First-principles data

AgZnIn (P3m1), Sn substituting for In, 1 in 9; v2-sregTM; density of states within about 0.4 eV of the Fermi energy 0.333 states/eV per atom
MgRuCo2C (P4/mmm, No. 123); r2SCAN; density of states within about 0.4 eV of the Fermi energy 0.704 states/eV per atom; spin polarization near the Fermi level -61.86 %; maximum atom-resolved spin moment 1.168 Bohr magnetons
MgZrRuRh (P4mm), neutral Zr-on-Rh antisite, 32-atom cell; r2SCAN; density of states within about 0.4 eV of the Fermi energy 0.407 states/eV per atom
La2Zn4GaAl3 (P-4m2, No. 115), neutral La vacancy defect, supercell of 30 atoms; BLYP; density of states within about 0.4 eV of the Fermi energy 0.377 states/eV per atom
ScCuGe (P31m, No. 157); LDA; density of states within about 0.4 eV of the Fermi energy 0.236 states/eV per atom
Hf2Zr2N3 (P-1), S substituting for N (next to 2 Hf and 4 Zr), 1 in 12; PBEsol; density of states within about 0.4 eV of the Fermi energy 0.384 states/eV per atom
NbRu3Si2 (P4/mmm), Mo substituting for Nb, 1 in 4; HSE12s; density of states within about 0.4 eV of the Fermi energy 0.373 states/eV per atom
Zr3Sn (Pm-3m), As substituting for Sn, 1 in 8; r²SCAN+SOC; density of states within about 0.4 eV of the Fermi energy 1.059 states/eV per atom
Au3Ag12In (P4/mmm, No. 123), neutral Au vacancy defect (site 1 of 2), supercell of 32 atoms; PBEsol; density of states within about 0.4 eV of the Fermi energy 0.285 states/eV per atom
Ta2NbW13 (Amm2, No. 38); SCAN; density of states within about 0.4 eV of the Fermi energy 0.379 states/eV per atom
4H-NbSe2 (P-6m2, No. 187), Te substituting for Se (site 1 of 4), 4.17% Te doping; rev-vdW-DF2; density of states within about 0.4 eV of the Fermi energy 0.751 states/eV per atom
SnAg (P63/mmc); r2SCAN; density of states within about 0.4 eV of the Fermi energy 0.370 states/eV per atom
Ir5Rh3 (Cmmm, No. 65), neutral Ir vacancy defect (site 3 of 3), supercell of 32 atoms; r2SCAN; density of states within about 0.4 eV of the Fermi energy 1.046 states/eV per atom
BaAu3Ge (C2/m); WC; density of states within about 0.4 eV of the Fermi energy 0.375 states/eV per atom
In6AsSb5 (P4mm); rMS-RPBEl; density of states within about 0.4 eV of the Fermi energy 0.414 states/eV per atom
Mg4Au3Bi (R-3m, No. 166), Pt substituting for Au (8-fold site), 16.7% Pt doping; r2SCAN; density of states within about 0.4 eV of the Fermi energy 0.280 states/eV per atom
C38-type MnAlGe, As substituting for Ge, substitution level 1/8; LDA; density of states within about 0.4 eV of the Fermi energy 0.645 states/eV per atom; spin polarization near the Fermi level -46.79 %; total spin magnetic moment of the cell 12.39 Bohr magnetons; maximum atom-resolved spin moment 1.517 Bohr magnetons
Pt3Si (Pnma), Cu substituting for Pt (site 2 of 2), 1 in 24; HSE12s; density of states within about 0.4 eV of the Fermi energy 0.226 states/eV per atom
ZrTi2PdSi4 (Pm, No. 6), Ge substituting for Si (next to 2 Pd, 2 Si and 4 Ti), 6.25% Ge doping; LAK; density of states within about 0.4 eV of the Fermi energy 0.439 states/eV per atom
Cr3Ir (Pm-3n, No. 223), Sn substituting for Ir, substitution level 1/8; PBEsol; density of states within about 0.4 eV of the Fermi energy 1.267 states/eV per atom
Mg2TiGa (P4/mmm), neutral Ga-on-Mg antisite, 32-atom cell; HSE06; density of states within about 0.4 eV of the Fermi energy 0.404 states/eV per atom
In (I4/mmm), Nb substituting for In, 1 in 32; HISS; density of states within about 0.4 eV of the Fermi energy 0.390 states/eV per atom
Sc6RuSe2 (P-62m, No. 189); r2SCAN; density of states within about 0.4 eV of the Fermi energy 0.899 states/eV per atom
W2B (I4/mcm); LDA; density of states within about 0.4 eV of the Fermi energy 0.545 states/eV per atom